First-principles data

[r²SCAN] Ge dangling bond (backed by three O) with added O near the interface of GeO2 on Ge(001), depth in a-GeO2 = 3.6 Å, relative to interface 2 (remark: one site in one model; a nearby site is lower; a lower state of another sort isn't counted; the site was built around H, so may be tight; a lower structure may be missing; the passivant also bonds to other atoms; its rebonding leaves an atom further out short of a bond; not checked against measurements): binding energy (positive if bound) relative to a free O atom (charge 0 before and after) = 5.37 eV, binding energy (positive if bound) relative to a free O atom (Fermi level at mid-gap of Ge) = 5.37 eV, binding energy (positive if bound) relative to a free O atom (Fermi level at the CBM of Ge) = 5.41 eV
[HSE06] a Si dangling bond (backed by three Si) with added O near the interface of HfSiO4 on Si(001), 0.6 Å into the Si from interface 2, the lower (001) face of Si against HfSiO4 (remark: one site in one model; the site was built around H, so may be tight; a lower structure may be missing; the passivant also bonds to other atoms; the defect moves or rebonds away from this site; its rebonding leaves an atom further out short of a bond; not checked against measurements): binding energy (positive if bound) relative to a free O atom (charge +1 before and after) = 4.79 eV
[HSE06] an As vacancy with added O near the interface of Al2O3 on Ga-terminated GaAs(001), 1.7 Å into the GaAs from interface 1, the upper cation-terminated (001) face of GaAs against Al2O3 (remark: one site in one model; includes a wider rearrangement of the stack; not checked against measurements): binding energy (positive if bound) relative to a free O atom (charge -1 before and after) = 5.61 eV
[r²SCAN] Ga dangling bond with three N back-bonds plus an added O atom near the interface between Si3N4 and the polar faces of GaN, 0.6 Å from the Si3N4/Ga-face GaN(0001) interface (interface 1), on the GaN side (remark: one site in one model; the defect moves or rebonds away from this site; the site was built around H, so may be tight; a lower structure may be missing; the passivant also bonds to other atoms; not checked against measurements): binding energy (positive if bound) relative to a free O atom (charge -1 before and after) = 7.33 eV, binding energy (positive if bound) relative to a free O atom (Fermi level at the CBM of GaN) = 7.33 eV